DFT results

r2SCAN predicts that AlRu (Pm-3m, No. 221) (pure shear stress on the (110) plane in the [1-10] direction) has a true shear stress at a shear strain of 1.4% of 1.29 GPa, a true shear stress at a shear strain of 3.5% of 3.23 GPa, a true shear stress at a shear strain of 7% of 6.53 GPa, a true shear stress at a shear strain of 10.5% of 9.89 GPa, a true shear stress at a shear strain of 14% of 13.2 GPa and a true shear stress at a shear strain of 17.5% of 16.3 GPa.
r2SCAN gives Ga_Si at a Lomer edge dislocation in Si (Fd-3m, No. 227) (Burgers vector 1/2⟨110⟩, line along ⟨110⟩, glide plane (001), core structure: 5/7 ring, one defect per 15.4 Å of line) (remark: the crystal between the cell's cores is strongly sheared) a distance between Ga and its closest neighboring atom at the core, charge -1 of 2.45 angstrom, a Löwdin charge on Ga at the dislocation core in charge state -1 of -0.20 e, a core-centre distance of the minimum-energy site, charge -1 of 3.1 angstrom and a Voronoi excess volume, before segregation, of its most favourable core site at charge -1 of 20.7 %.
PBE0-D3(BJ)/SMD//B3LYP-D4 predicts that Ge–Si bond cleavage in GeH(SiH3)F-SiH3 (a cluster model of SiGe) by F⁻ in aqueous solution (microsolvated by 3 extra waters, 1 mol/L etchant, associative route) (remark: this method missed its lab check) has a Gibbs free energy of the reactant complex relative to the separated reactants at 25 °C of 26.9 kJ mol⁻¹, a ΔG‡(TS1) vs. separated reactants (Ge–F formation, 25 °C) of 35.5 kJ mol⁻¹, a Gibbs free energy at 25 °C of adduct intermediate Int1 referenced to the infinitely separated reactants of 16.7 kJ mol⁻¹, a ΔG(separated reactants → Int2) at 25 °C, with the bond cleaved and a new substituent on the central atom of 144.1 kJ mol⁻¹, a G_rel of the 3rd TS (H transfer, T = 25 °C, zero at separated reactants) of 145.8 kJ mol⁻¹ and a ΔG(separated reactants → product complex) at 25 °C of 18.8 kJ mol⁻¹.
rev-vdW-DF2//r2SCAN+rVV10 gives the reaction HCl(g) → HCl(surface, split or whole) on initially bare C-type (bixbyite) Y2O3(111) after HCl adsorption to a surface coverage of 9.3 per square nanometer (periodic surface cell, 1.94 nm² in area) (remark: not checked against measurements; a rebuilt layer, which a real surface needn't reach) a ΔE_r averaged over coverage from 0 to this value of -1.56 eV and a mean ΔE_rxn from 6.2 nm⁻² up to this coverage of -0.79 eV.
ωB97X-D3(BJ) predicts that gaseous iPrOH⁺ (doublet, cation of: isopropanol) has a Hirshfeld spin population on the CH group of 0.22 and a Hirshfeld spin population on the OH group of 0.33.
r2SCAN+rVV10//rev-vdW-DF2 predicts that the dissociation of adsorbed AlClF into adsorbed AlCl and F on the Al/Ni-terminated NiAl(110) surface (remark: the same calculation in rev-vdW-DF2 missed its lab check) has an E_TS − E_IS, with the adsorbed reactant as initial state of 0.92 eV.
r2SCAN+rVV10 predicts that the reaction O-H* + Mo(NtBu)2(NMe2)2 → O-Mo(NtBu)2(NMe2)* + HNMe2 (Mo(NtBu)2(NMe2)2 = bis(tert-butylimido)bis(dimethylamido)molybdenum) at a full inhibitor layer of acetylacetone (enol) (bound by Hacac + OH* → C5H7O2* + H2O; 3.6 per nm²), less one molecule per cell, on amorphous Al2O3 with 7.2 OH per nm² (1.11 nm² cell) (remark: not checked against measurements; a lower path may exist; crowded by its periodic images; one patch of a glass that a learned potential made; the slab has a lower form) has an activation barrier relative to the adsorbed state of 1.93 eV.
ωB97M-V//ωB97X-D3(BJ) predicts that gaseous GeOF (name: fluorooxogermanium) (remark: not checked against measurements) has an adiabatic ionization energy (AIE) of 10.36 eV, a VEA of 3.11 eV, an EA_adiab of 3.32 eV and a VDE (anion) of 3.49 eV.
HSE06-D3(BJ) on r2SCAN+rVV10 geometries gives an antiparallel bilayer of CdI2-type PbCl2 on InSe in AbbA CbA stacking (stacking notation starts at the bottom, capitals mark anions, common in-plane lattice imposed on the layers) (remark: not checked against measurements) an electrostatic potential step Δφ across the slab (vacuum above minus below) of 77.5 mV.
RPBE//r2SCAN+rVV10 predicts that the reaction HBpin → C6H12BO2* + H* (by C-H scission; HBpin = pinacolborane) on clean Mo(110) surface (1.12 nm² of surface per supercell) (remark: not checked against measurements) has an E(adsorbed products) − E(separated reactants), with the surface annealed of -0.43 eV.
r2SCAN+rVV10 predicts that lanthanum- and yttrium-doped Pca2_1 Hf0.5Zr0.5O2 with the two dopants on 6.25% and 6.25% of the cation sites respectively and 3.12% of the O sites vacant for charge compensation (zero stress, single Hf14Zr14La2Y2O62 SQS, homogeneous polarization switching via the tetragonal phase) (remark: not checked against measurements; the tetragonal structure is distorted; the reversed state isn't stable) has a barrier height to the tetragonal (t) phase of 28.1 meV per formula unit.
HSE06 gives H interstitial defect in amorphous InGaZnO4 (mean of 8 sites, hydroxyl O bonded to 1 In + 1 Ga, E_F = E_CBM, relative to ½H2) (remark: a learned potential made the glass; not checked against measurements) a formation energy of the defect in the +1 charge state of -0.87 eV.